First-principles data

DFT-PBEsol gives the (010) face of Ge₂Sb₂Te₅ (space group Cm) (12.0 Å film) an average nearest-neighbour interatomic distance of 2.781 Å, a slab thickness d between the centres of the outermost atoms of 9.714 Å and a shortest interatomic contact of 2.724 Å.